DFT results

Within r2SCAN, a Li(In) center in bixbyite In₂O₃ (C2-symmetric In site, charge +1, 1 unpaired electron) is found to have a Li–O interatomic distance (2 closest O neighbours) of 2.01 Å, a d(Li–O) for the 3rd–4th nearest O atoms of 2.16 Å and an interatomic distance r between Li and its 5th–6th closest O atoms of 2.28 Å.